Simulation summary

[rev-vdW-DF2//r2SCAN+rVV10] hydrogen-covered AlN(000-1), reaction GeH4(g) + H* → GeH3* + H2(g) (exchange with a surface group; the molecule's Ge atom gives one of its own H atoms to the leaving group, and takes the surface's) at a surface N atom, 0.75 ML H (per top-layer atom), cell area 1.00 nm² (remark: not checked against measurements): binding energy of the reactant to the surface (negative if bound) = -0.28 eV, reaction energy from separated reactants to separated products = 0.00 eV, net energy change for adsorption plus surface reaction, starting from separated reactants and excluding product desorption = -0.09 eV, desorption energy E_des of the gaseous product = 0.10 eV
[HSE] ZrHfO4 (space group Pc), Sc_Hf–Ta_Hf, alloy with ordered site occupancies, energetically preferred defect structure taken separately for each charge (remark: the supercell may bias an open shell's anisotropy; not checked against measurements): lowest of the three principal elastic dipole components, charge -1, Fermi level pinned to the VBM (positive = lattice dilation) = -3.9 eV, median eigenvalue of P_ij for q = -1 and E_F = E_v (positive = lattice expansion) = 0.0 eV, maximum eigenvalue of the elastic dipole tensor P_ij for q = -1 and E_F = E_VBM (positive = expansive) = 1.1 eV
[PBEsol on rescaled r2SCAN geometries] Ir (space group Fm-3m), cleavage through a sheet of La on Ir sites in the (111) plane, 3.91 La per nm² or 1 per 4 primitive cells of the plane, neutral cell, cut between atomic planes 2.22 Å apart (remark: not checked against measurements; may be of another magnetic state): relaxed cleavage energy (sum over both faces) = 2.81 J/m2
[ωB97X-D3(BJ)] intermediate in the gas-phase ligand metathesis Ta(CH3O)5 + SiH2Cl2 → Ta(CH3O)4Cl + SiH2ClOCH3, on the singlet surface, new bonds made with the old ones still present: S − S(separated reactants) at 298 K and 1 bar = -191.7 J/(mol K), sum of Hirshfeld charges on the atoms of the first reactant = 0.14 e
[HSE06 on r2SCAN+rVV10 geometries] Ca-doped polar orthorhombic Hf0.5Zr0.5O2 (Pca2₁) with Ca on 6.25% of cation sites and charge-compensating vacancies on 3.12% of O sites, film orientation (111), biaxial strain +2%, one Hf15Zr15Ca2O62 SQS, switching path: uniform, polar ↔ spacer layer swap (remark: not checked against measurements): barrier height for polarization switching = 33.1 meV per formula unit
[r²SCAN] amorphous In-Ga oxide (In:Ga = 1:5), Ga atom (bonded to 4 O; 2.06 Å from the defect) at an O vacancy (charge +2; the missing O was bonded to 1 In and 2 Ga; nearest metals Ga at 2.1 Å, In at 2.3 Å, Ga at 3.1 Å, Ga at 3.5 Å and In at 3.6 Å) (remark: not checked against measurements; a learned potential made the glass; without the cell's charged background, about 0.2 eV higher per unit of positive charge; with the core hole its sign may differ): initial-state ΔBE(Ga 1s) vs. the Ga mean in the defect-free film = 0.46 eV, initial-state ΔBE(Ga 1s) vs. the same atom without the defect = 0.58 eV
[PBEsol on r2SCAN geometries] initially bare Al(100), then modified (added Cl: 6.3 per nm²), recoil ejection of AlCl from the surface, kick along the outward normal to the group fragment of 1 Al and 1 Cl as a whole with ligands that it shared with its neighbours, which has 7 Al-Al and 1 Cl-Al bonds to the surface and whose Al lies 5.03 Å below the highest atom, 1.27 nm² cell at 0 K (remark: the same calculation in r2SCAN missed its lab check on differences between elements' cohesive energies): frozen-atom removal energy (to take neutral fragment of 1 Al and 1 Cl far away with every atom frozen) = 4.08 eV
[optB86b-vdW on r2SCAN geometries] ZrC (space group Fm-3m), vacancy-mediated tungsten diffusion, occupying the Zr lattice site, associated with a missing Zr atom (remark: not checked against measurements; a lower path may be missing; activation energies built on it missed their lab check): migration barrier in all three dimensions = 6.01 eV, highest saddle-point energy for solute jumps, relative to the most stable solute–vacancy pair = 6.01 eV
[HSE06 ΔSCF on r2SCAN+rVV10 geometries] am-HfO2 with a surface F concentration of 6.7 at./nm², O atom (bonded to 2 H, and to Hf of the surface; donating an H bond to F) of intact adsorbed H2O, adsorbate coverage of 0.84 per nm² (remark: not checked against measurements; one small patch, and a learned potential made the glass; the surface is metastable, as it has a lower form; a bond of the surface opens): O 1s XPS peak shift in binding energy, referenced to O with 2 bonded H neighbours in H2O vapour = 0.22 eV
[HSE] anatase TiO2, Ni_Ti, charge +1, spin 1/2, about Cs symmetry, nucleus: Ni with 6 O at 1.84 to 1.88 Å, part of the defect, 1.84 Å from the atom with the most spin (remark: transition-metal guests' couplings missed their lab check; a lower, rearranged state exists): Fermi contact term for ⁶¹Ni = 18.3 MHz, b(⁶¹Ni) (A∥ = a_iso + 2b) = 3.55 MHz
[GGA-PBEsol] hydroxylated (101) face of α-cristobalite SiO2 with 4.9 OH nm⁻² present as single silanols, band of the bend of OH bonded to Ga and Si (one mode per cell) at the reacting site after the step O-SiMe3* + GaMe3 → O-GaMe2* + SiMe4 (earlier: SiMe3(NMe2) binds at O-H and loses NMe2 as HNMe2), 1.6 nm² surface cell (remark: not checked against measurements; the product may have lower forms): infrared intensity I_⊥ (per cell, field perpendicular to the surface plane) = 60 km/mol
[r2SCAN + T-matrix and Boltzmann transport] C (space group Fd-3m), W_C, -1 charge state with 1 unpaired e⁻, excluding scattering by free carriers (remark: this method missed its lab check on dopants that give free carriers; leaves out scattering by the defect's spin or reorientation; rough, as its electronic state depends on the k-points; the force constants are rough): concentration of defects at which the phonon thermal conductivity at 300 K falls by 10% = 1e+18 cm^-3, concentration of defects at which the phonon thermal conductivity at 300 K falls by 50% = 1.3e+19 cm^-3
[PBEsol ΔSCF on r2SCAN+rVV10 geometries] hydroxylated wurtzite ZnO(10-10), with 3.0 terminal OH, 3.0 bridging OH and 3.0 H2O per nm², C atom (in C5HF6O2; bonded to H and 2 C) of reacted hexafluoroacetylacetone (enol) (split into C5HF6O2 (on Zn) and H (on O)), coverage 0.75 per nm² (remark: not checked against measurements; other products may be lower): C 1s core-level shift (CLS) referenced to C bonded to H and 2 C atoms in gas-phase hexafluoroacetylacetone (Hhfac) = -2.29 eV
[PBEsol on HSE06 geometries] zinc-blende GaP (space group F-43m), N on P's site next to Si on Ga's site, charge 0, spin 1/2, about Cs symmetry, nucleus: N with 1 Si at 1.83 Å and 3 Ga at 2.12 to 2.14 Å, part of the defect, 1.83 Å from the atom with the most spin (remark: probably depends on the cell's size): a_iso(¹⁴N) = 177 MHz, nitrogen-14 anisotropic hyperfine parameter (A∥ − a)/2 = 0.19 MHz, C_Q(¹⁴N) = 0.47 MHz, site spin magnetisation (Voronoi-cell integration) = 0.081 electrons
[r2SCAN+rVV10] Y/Ta-codoped HfO2 in the antipolar Pbca phase, 6.25 cation% Y and 6.25 cation% Ta, epitaxially strained to the (001) plane of the polar phase at 0% biaxial strain, in its own lowest-energy orientation, single Hf28Y2Ta2O64 SQS: effective coordination number of yttrium = 6.8, average length of bonds to Y = 2.257 Å, effective coordination number of hafnium = 6.8, average length of bonds to Hf = 2.133 Å, effective coordination number of tantalum = 6.8, average length of bonds to Ta = 2.051 Å
[binary-encounter-Bethe (BEB) theory on G0W0 levels//ωB97X-D3(BJ)] gaseous AsF5, name: arsenic pentafluoride (remark: not checked against measurements): total electron-impact ionization cross section at 20 eV = 0.708 Å², total electron-impact ionization cross section at 30 eV = 3.22 Å², total electron-impact ionization cross section at 50 eV = 6.16 Å², total electron-impact ionization cross section at 70 eV = 7.49 Å², total electron-impact ionization cross section at 100 eV = 8.18 Å², total electron-impact ionization cross section at 200 eV = 7.65 Å²
[PBEsol on HSE06 geometries] zinc-blende GaAs (space group F-43m), Mn_Ga, charge -1, spin 5/2, about Td symmetry, nucleus: Mn with 4 As at 2.51 Å, part of the defect and with the most spin (remark: transition-metal guests' couplings missed their lab check; the orbital term is left out, and may be large): ⁵⁵Mn isotropic hyperfine coupling constant = -46.3 MHz, dipolar part T of the ⁵⁵Mn hyperfine interaction (A∥ = a_iso + 2T) = 0.00 MHz
[r2SCAN+rVV10] tetragonal (P42/nmc) Hf0.5Zr0.5O2 with Ba on 6.25% of the cation sites and compensating vacancies on 3.12% of the O sites, clamped to the polar phase's (111) plane at +2% biaxial strain, in its own lowest orientation, one quasi-random Hf15Zr15Ba2O62 cell (remark: the tetragonal cell is distorted, and is tetragonal only on average): average length of bonds to O = 2.148 Å
[RPBE on rescaled r2SCAN geometries] additional Ar atom in a-Ti37Al27C36, in one cell, at the most stable site, with nearby atoms Ti 2.67, C 2.85, Al 2.89, Ti 2.89, Ti 3.12 Å away, without zero-point energy (remark: not checked against measurements; the glass itself settled at a site, which makes this unsure; a most stable site has a host atom moved to another place, and a lower one may have been missed; a learned potential made the glass): solution energy at the most stable site per atom, from Ar gas = 3.71 eV
[rev-vdW-DF2] CCHCHCHC adsorbed on the Al/Ir-terminated (110) surface of IrAl precovered with Al at 15.6 nm⁻², supercell area of 1.02 nm² (remark: this method missed its lab check on clean surfaces): E_f (vs. CH4(g), H2(g)) = 5.90 eV, ΔΔE_ads vs. clean surface (positive = weaker binding) = 0.23 eV
[PBEsol ΔSCF on r2SCAN geometries] 4H-SiC (space group P63mc), Be_Si–Ti_Si, 4H polytype, charge -2, on the Si site with 4 C at 1.89 to 1.90 Å and the Si site with 4 C at 1.88 to 1.89 Å, atom: C with 2 Si at 1.81 Å, 1 Be at 1.91 Å and 1 Ti at 1.93 Å, 1.9 Å from the defect (remark: such values missed their lab check): C 1s BE shift referenced to the same crystallographic site in the pristine host = -1.99 eV, C 1s BE shift referenced to the mean over C sites in the pristine host = -2.01 eV
[rev-vdW-DF2] CpRh(COD)* + O* -> CpRh(cyclo[CH2CH2CHCHCH2CHCHCH])* + OH* on rhodium(100), cod: 1,5-cyclooctadiene (remark: this method puts whole depositions too far uphill; an adsorbate's ring lies on the surface, and has nearly left its metal): ΔE_rxn (species adsorbed separately) = -1.77 eV
[HSE06 on r2SCAN+rVV10 geometries] monolayer of GaInS3 adopting the α-In2Se3 structure, layer sequence S–In–S–Ga–S from top to bottom, optimized from a polar initial structure, lower metal tetrahedrally and upper metal octahedrally coordinated (remark: not checked against measurements): VBM at Γ relative to the vacuum level above = -7.550 eV, zone-center conduction-band minimum (CBM) measured from the upper-surface vacuum level = -5.701 eV
[DD-RSH-CAM] α-Ga2O3 (space group R-3c), Ir_Ga: 300 K emission peak width (FWHM) for capture of a VBM hole by the 0 charge state = 0.64 eV
[HSE06 on r2SCAN geometries] amorphous Ga-Zn oxide (Ga:Zn = 1:1), O atom (bonded to 2 Ga and 1 Zn; 3.83 Å from the defect) at an O vacancy (charge 0; the missing O was bonded to 2 Ga and 2 Zn; nearest metals Ga at 1.2 Å, Ga at 1.6 Å, Zn at 2.4 Å, Zn at 2.4 Å and Zn at 3.4 Å) (remark: such values missed their lab check; a learned potential made the glass): oxygen-17 quadrupolar coupling C_Q = 5.42 MHz
[r²SCAN] A-La2O3, Ti_La, charge state -1 (remark: such values missed their lab check; the ground state's spin is unsure): O 1s XPS binding energy shift from the pristine host (initial-state approximation, one atom 3.9 Å away from the defect center) = -0.05 eV
[HSE06 on r2SCAN geometries] amorphous In-Ga-Zn oxide (In:Ga:Zn = 3:1:1), O atom (bonded to 1 Ga and 2 Zn; 2.71 Å from the defect) at an O vacancy with one H 2.1 Å away (charge -1; as H on metal; the missing O was bonded to 1 In and 3 Zn; the metals nearest to the vacant site are Zn at 1.6 Å, Zn at 1.9 Å, In at 2.0 Å, Zn at 2.7 Å and Zn at 3.3 Å) (remark: such values missed their lab check; a learned potential made the glass; it may ionize in a larger cell; metals trap two of the electrons, and in HSE06 such forms are almost never as stable as charge +1; the sign means little, as η is near 1): oxygen-17 quadrupolar coupling C_Q = -4.48 MHz
[LDA] polar orthorhombic (Pca21) Hf0.25Zr0.75O2 with Sc on 12.5% of the cation sites and compensating vacancies on 3.12% of the O sites, stress-free, one quasi-random Zr21Hf7Sc4O62 cell, uniform polarization reversal with oxygen crossing the cation planes, through Pbcm (remark: not checked against measurements): barrier height for polarization switching = 173.4 meV per formula unit, end-point energy difference of the switching path (final minus initial) at fixed dopant arrangement = 15.5 meV per formula unit, spontaneous polarization P_s (half the switched charge along c) = 77.2 μC/cm²
[HSE] aluminum dangling bond with three N neighbours plus an added H atom, near the interface of Si3N4 grown on the polar faces of Al0.25Ga0.75N, in Al0.25Ga0.75N, 0.7 Å from the metal-polar Al0.25Ga0.75N(0001)/Si3N4 interface (no. 1) (remark: one site in one model; a lower structure may be missing; a form with H as a separate proton is probably lower; not checked against measurements): E_b,H (positive if bound) w.r.t. interstitial H 5.8 Å into Al0.25Ga0.75N at E_F = E_V(Al0.25Ga0.75N) = -3.62 eV
[r²SCAN] GaN (space group P63mc) doped with 1.2×10²¹ cm⁻³ Ti (2.78% of the Ga sublattice), dopants neutral and periodically arranged, cell fixed at undoped r2SCAN, Wyckoff site symmetry m, no SOC (remark: the same calculation in HSE06 missed its lab check; another form is close in energy, and other methods may prefer it; dopant states pin the Fermi level, so the carrier count is an estimate): cc component of the optical mass tensor for undoped host bands rigidly filled to the same electron density = 0.260 m_0, in-plane (⊥ c) electron optical mass for the rigid-band host at equal carrier concentration = 0.291 m_0
[LDA] P42/nmc tetragonal Hf0.5Zr0.5O2, Tb on 6.25% of cation sites, compensating O vacancies on 1.56% of O sites, σ = 0, single SQS configuration, Hf15Zr15Tb2O63 (remark: the same calculation in r2SCAN+rVV10 missed its lab check; functionals disagree widely): mean static dielectric constant at fixed strain = 38.5, lowest principal clamped static permittivity ε^S = 23.5, intermediate principal component of the static permittivity tensor (clamped) = 41.7, greatest principal value of the static relative permittivity tensor at zero strain change = 50.1
[RPBE] Ti diffusion along the Σ3 (112)[1-10] symmetric tilt grain boundary in fcc Cu (remark: the same calculation in r2SCAN missed its lab check): E(substitutional Ti) − E(most stable Ti state there) = 0.00 eV, energy of the Ti_Cu–v_Cu pair above the most favourable Ti configuration there = 0.67 eV, Ti interstitial(cy) energy relative to the Ti ground-state configuration there = 1.01 eV